| Formula | Space group | Theory | Remark | E_form [eV atom⁻¹] | experiment |
|---|---|---|---|---|---|
| copper sulfate | No. 82 | DFT (r2SCAN) | - | -1.24 | CuSO4 (orthorhombic, Pnma): formation enthalpy -769.9 kJ/mol, or -1.33 eV/atom (298 K) |
| ZrPt2Si3 | No. 139 | DFT (PBEsol) | - | -0.81 | - |
| Y2Ni4In3 | P-3m1 | DFT (PBEsol) | - | -0.35 | - |
| SiTe | P63mc | RPA@r2SCAN | - | 0.50 | - |
| PbSnZn2S4 | No. 160 | mBEEF | doubtful: it includes the strain energy of another functional's geometry | -0.39 | - |
| Hf3NiRh2 | No. 123 | hybrid DFT (HSE06) | doubtful: it includes the strain energy of another functional's geometry | -0.81 | - |
| LiNbIrAl | No. 215 | SCAN | doubtful: it includes the strain energy of another functional's geometry | -0.47 | - |
| RbKS | Pnma | DFT-LDA | - | -1.18 | - |